amorphous In2O3, In atom (bonded to 6 O at 2.12 to 2.42 Å), defect-free, quenched sample 6 by LAK on r²SCAN geometries (remark: such values missed their lab check, which had only other elements; a learned potential made the glass) => ¹¹⁵In NQCC (C_Q) 152 MHz
Cl diffusion along the Σ3(112)[1-10] symmetric tilt GB in fcc Cu by r2SCAN meta-GGA (remark: this method missed its lab check) => segregation energy, E_seg, with respect to the most stable bulk site in Cu (negative for attraction) -0.64 eV
hydrogenated amorphous silicon carbon nitride (SiCN:H) with 21 at.% H (model composition Si46N32C26H28), reaction Si-C + H2 → Si-H + H-C of one molecule with one Si-C bond, at one 1.9 Å bond picked for a low product, with the attacked Si bonded to 2 N and 2 C, and the leaving C to 3 Si at angles of 110° and 117° to the bond by PBE0-D3(BJ) on r²SCAN+rVV10 geometries (remark: barely checked against measurements; the glass is a bond-switching model; other bonds change too; this glass's gap and easiest reactions may be those of defects; probably about 0.2 eV too low, to judge by coupled cluster on molecules) => TS energy (relative to the isolated molecule and bare glass) 2.19 eV, barrier to reaction from the molecule's energetically most favourable state beside the bond 1.54 eV
cubic Y2O3, zinc atom occupying an yttrium lattice site, charge +2, spin 3/2, on the Y site with 6 O at a mean 2.28 Å, about C3 symmetry, nucleus: Y with 6 O at 2.21 to 2.36 Å, 2.31 Å from the atom with the most spin, mean of 3 alike by PBEsol on HSE06 geometries (remark: a lower, rearranged state exists; the ground state is unsure) => atomic spin population (Voronoi partitioning) -0.008 electrons
•N≡Ga3 dangling bond with an added F, near the interface of Al2O3 on Al0.25Ga0.75N(0001), 1.2 Å into the Al0.25Ga0.75N from interface 2, the N face, (000-1), of Al0.25Ga0.75N against Al2O3 by HISS (remark: one site in one model; a lower structure may be missing; the passivant doesn't stay bonded at the defect; the defect moves or rebonds away from this site; its depth differs with its charge; the same calculation in HSE06 missed its lab check) => Et − Ev (0/-1), Al0.25Ga0.75N 1.43 eV, Et − Ev (-1/-2), Al0.25Ga0.75N 2.43 eV
bare CoSi2(111) slab whose topmost trilayer is Si–Co–Si, Ti atom (bonded to 4 Br, and to Co and 3 Si of the surface) of intact adsorbed TiBr4, coverage 0.91 per nm² by PBEsol ΔSCF on r²SCAN+rVV10 geometries (remark: not checked against measurements; partly dissociated, with a bond stretched by over 18%; at best metastable, as a reacted form is lower; less sure for a transition metal in a compound) => work-function-corrected Ti 2p3/2 binding energy shift vs. Ti with 4 bonded Br neighbours in TiBr4 vapour (Φ of the adsorbate-free surface added) -3.58 eV
the reaction SiBr3* → SiBr2* + Br* on Si-terminated HfSi(210) (axes b < c < a) by rev-vdW-DF2 (remark: not checked against measurements) => ΔrE for separately adsorbed species -0.42 eV
amorphous In-Ga-O with In:Ga = 1:2, O atom (bonded to 1 In and 2 Ga; to 1 In and 3 Ga without the defect; 3.33 Å from the defect) at an O vacancy holding one H (charge +1; as H on metal; the missing O was bonded to 1 In and 2 Ga; nearest metals Ga at 1.8 Å, Ga at 1.9 Å, In at 2.1 Å, Ga at 3.0 Å and Ga at 3.3 Å) by r2SCAN meta-GGA (remark: not checked against measurements; a learned potential made the glass; without the cell's charged background, about 0.2 eV higher per unit of positive charge; with the core hole its sign may differ) => O 1s XPS binding energy shift (initial-state approximation) referenced to the mean of all O sites in the defect-free film -0.38 eV, initial-state contribution to the O 1s binding energy shift, referenced to the same atom with no defect present -0.28 eV
Al3Cu2 in P-3m1, No. 164, freestanding 1.23-nm-thick (11-20)-oriented thin film, 6 atomic layers by RPBE on rescaled r²SCAN geometries (remark: this method missed its lab check on elements' work functions) => workfunction ϕ 4.35 eV
ZnEt2 adsorbed on bare 4H-SiC(11-20), coverage 0.93 per nm², reacted: split into ZnC2H5 (on C and Si) and C2H5 (on Si), 1 Zn-C bond opened by RPBE-D3//r²SCAN+rVV10 (remark: the same calculation in r2SCAN+rVV10 missed its lab check; other products may be lower) => reactive adsorption energy relative to the gas-phase molecule (negative = exothermic) -2.94 eV
inward diffusion of H at the W(100) surface, 1.2 H atoms/nm², from its most stable site up to 2.15 Å deep to that 2.15 to 4.3 Å deep by BEEF-vdW on rescaled rev-vdW-DF2 geometries (remark: the same calculation in rev-vdW-DF2 missed its lab check) => overall electronic energy barrier (w/o ZPVE) 0.43 eV
HfO2 in the tetragonal P42/nmc structure with Gd replacing 12.5% of the cations, charge-balanced by vacancies on 3.12% of the O sites, clamped to the polar phase's (111) plane at -2% biaxial strain, in its own lowest orientation, one quasi-random Hf28Gd4O62 cell by DFT-LDA (remark: the same calculation in r2SCAN+rVV10 missed its lab check; the tetragonal cell is distorted, and is tetragonal only on average) => total energy relative to the ferroelectric orthorhombic (Pca2_1) film -36.7 meV per formula unit
dissociation of adsorbed cyclo[CH(SiH)CHCHCHCH] into adsorbed cyclo[CH(Si)CHCHCHCH] and adsorbed H on the Si/Ti-terminated C54-TiSi2(131) slab (axis convention a < b < c) by RPBE//rev-vdW-DF2 (remark: not checked against measurements) => ΔrE for separately adsorbed species -0.02 eV
step 1,3-cyclohexadiene* → cyclo[CH2CHCHCHCHCH]* + H* on Mo(110) bearing a precoverage of 2.7 CH2CHCH2 per nm², 1.12 nm² cell, chd: 1,3-cyclohexadiene by optB88-vdW//rev-vdW-DF2 (remark: the same calculation in rev-vdW-DF2 missed its lab check on clean surfaces' barriers; the layer rearranges into a higher form than its reference, and a lower one may exist; any barrier to entering the layer is left out) => transition-state level on the energy profile, with the gas-phase reactant as zero -1.52 eV
(2×1) Si(100) with one hydrogen atom chemisorbed on each atom of the surface dimers, etch step (*Si)2(*SiH)SiH + Br(g) → (*Si)2(*SiH)Si• + HBr(g) (Br• taking H), 1.18 nm² cell by HSE06-D3(BJ)//r²SCAN+rVV10 (remark: not checked against measurements; without the halogen atom's spin-orbit coupling) => reaction energy from separated reactants to separated products -0.51 eV
bare Ta(110), surface Ta atom (bonded to H and 10 Ta, and to C of the adsorbate; 0.1 Å above the adsorbate-free surface's top heavy atom; one of 2 alike) beside the adsorbed product of the step OMe* → H2C=O* + H* (earlier: OMe is adsorbed alone), coverage 0.81 per nm² by PBEsol ΔSCF on r²SCAN+rVV10 geometries (remark: the product may have lower forms) => Ta 4f7/2 binding energy (referenced to the Fermi level, calibrated to one measured line) 22.03 eV, ΔEB(Ta 4f7/2) relative to the substrate line 0.46 eV
the reaction RuOF4* → RuOF3* + F* on Ru(0001) precovered with 23.6 B per nm², 1.02 nm² cell by RPBE//rev-vdW-DF2 (remark: it may split as it lands; the layer has a lower arrangement that the search missed; the search may have missed a lower arrangement of the layer) => activation barrier relative to the adsorbed reactant 0.40 eV
clean Si0.5Ge0.5(100)-p(2×2) with buckled dimers, Cl atom (bonded to Si of the surface) of reacted Si2Cl6 (split into Cl5Si2 (on Ge) and Cl (on Si)), coverage 0.82 per nm² by r²SCAN ΔSCF on r²SCAN+rVV10 geometries (remark: its lab check passed, but had no case like this; one random arrangement of the alloy; other products may be lower) => Cl 2p3/2 binding energy (referenced to the vacuum level of the adsorbate-free surface, calibrated to one measured line) 203.92 eV
wurtzite GaN, complex formed by an iron atom occupying a gallium lattice site and a tin atom occupying a gallium lattice site, net spin 5 μB at charge +1 and 4 μB at charge 0, in a metastable form at charge 0 by r2SCAN meta-GGA => configuration coordinate displacement ΔQ for the +1/0 transition 0.93 amu^½ Å, max. atomic displacement, +1/0 0.08 Å
ZnSe in F-43m, No. 216, V_Se at the Zn core of the 30° Shockley partial dislocation, Burgers vector 1/6⟨112⟩, line along ⟨110⟩, glide plane (111), core structure: glide set, unreconstructed, one defect per 16.0 Å of line by HSE06 on r²SCAN geometries (remark: the same calculation in r2SCAN missed its lab check in Si) => segregation energy from the bulk (charge state +2) to the dislocation core (charge state 0), Fermi level at mid-gap, sign chosen so that positive means attraction 0.45 eV, Eb to the dislocation (q = +2, Eb > 0 attractive) -0.48 eV, Eb to the dislocation (q = 0, Eb > 0 attractive) 0.82 eV
a-SiO2 terminated by OH at an areal density of 4.1 nm⁻², gain peak (mostly the O-H stretch of weakly hydrogen-bonded OH bonded to Hf and Si) in the infrared difference spectrum (after less before, reacting groups only, field normal to the surface, 20 cm-1 line width) of the step O-H* + O-Hf(OMe)3* → (O)2Hf(OMe)2* + MeOH (earlier: Hf(OMe)4 monomer binds at O-H and loses OMe as MeOH), 1.5 nm² cell by r²SCAN+rVV10 (remark: such values missed their lab check in r2SCAN+rVV10; one small patch, and a learned potential made the glass; the product may have lower forms) => harmonic frequency ω 3715 cm-1
P-4m2 GaAlAs2 doped with 1.4×10²¹ cm⁻³ Cd (12.5% of the Al sites), ordered alloy, periodic array of neutral dopants, at the undoped r2SCAN lattice, no spin-orbit coupling by r2SCAN meta-GGA (remark: the same calculation in HSE06 missed its lab check; the mass is rough, as the band is strongly mixed) => m*_opt (holes) 0.534 mₑ, plasma energy Ep without background dielectric screening 1.88 eV
an adlayer of SiF on Rh(100), 1.16 nm² cell by rev-vdW-DF2 => work function at a coverage of 13.8 per nm² 6.38 eV, q_Bader per adsorbate (average, 13.8 nm⁻²) 0.94 e
amorphous oxide with a metal composition of In:Ga:Zn = 1:1:2, Zn atom (bonded to 4 O; 3.18 Å from the defect) at an O vacancy (charge +2; the missing O was bonded to 2 In and 2 Zn; nearest metals Zn at 2.3 Å, In at 2.3 Å, In at 2.4 Å, Zn at 2.9 Å and Zn at 3.2 Å) by LAK on r²SCAN geometries (remark: such values missed their lab check; a learned potential made the glass; includes a lasting rearrangement of the glass) => QCC C_Q for Zn-67 26.2 MHz